First-principles data

According to r²SCAN, Sr3Zn2O5 (Cmcm, #63) has a net spin moment of 0.00 μB per atom.

At the r²SCAN level, Ba3Fe4Zn2As4P2 (I-4m2, #119) shows a net spin moment of 0.00 μB per atom.

According to r²SCAN, Li6Sb2O7 (P1) has an enthalpy of formation of -1.94 eV per atom.

According to r2SCAN+rVV10, CoRu2S6 (P21/c, #14) has an enthalpy of formation of -0.64 eV per atom.

According to r²SCAN, La3Au5Si2 (P21/c, #14) has a cell volume per atom of 23.1 Å³ per atom.

According to GGA-PBEsol, Rb3Cu4F12 (Im-3m, #229) (remark: the magnetic order is undecided) has a net spin moment of 0.00 μB per atom.

According to r²SCAN, AlCr3S4 (Pm-3m) has a net spin moment of 0.51 μB per atom.

At the r²SCAN level, Ba2NiThO6 (P63/mmc, #194) shows a ρ_calc of 7.19 g/cm3, a signed distance to the hull of all other phases (positive above) of 67 meV per atom and an E_coh of 5.90 eV per atom.

At the r2SCAN+U level, Cu3Be2O5 (P42/mmc, #131) shows a calculated energy band gap of 1.29 eV.

At the r²SCAN level, Th2W2O7 (Fd-3m, #227) shows an energy of the FM state above the lowest magnetic order (collinear or noncollinear) of 101 meV per magnetic atom.

According to r²SCAN, Zr3Cu5 (P1, #1) (remark: the magnetic order is undecided) has a maximum local magnetic moment of 0.25 Bohr magnetons, a saturation magnetization of 0.04 T and a magnitude of the spin polarisation P at the Fermi energy of 3 %.

At the r²SCAN level, LaNdCo3 (Cmc21, #36) (remark: 4f moments left out) shows a maximum local magnetic moment of 1.66 Bohr magnetons, a saturation magnetization of 0.00 T, a magnitude of the spin polarisation P at the Fermi energy of 0.00 % and an energy gain of the FM state over the most stable alternative spin configuration of -32 meV per magnetic atom.

At the HSE level, BiSbCl8 (Pnma, #62) shows a calculated energy band gap of 2.60 eV.

At the r2SCAN+rVV10 level, SeO2 (P21/m, #11) (non-spin-polarized) shows a ρ_calc of 3.99 g/cm3 and an E_coh of 3.49 eV per atom. When SeO2 (selenolite, tetragonal, P42/mbc) is measured, the density is 4.161 g/cm³ (299 K, X-ray diffraction).

According to GGA-PBEsol, the LaScCo2C2(110) surface (P21, #4) (non-spin-polarized) has a surface energy σ of 1.48 J m⁻².

At the r2SCAN+rVV10 level, In3P2 (Pm, #6) shows a ρ_calc of 5.23 g/cm3, a signed distance to the hull of all other phases (positive above) of 19 meV per atom, an E_coh of 3.27 eV per atom and a DOS at the Fermi level of 0.10 per eV per atom.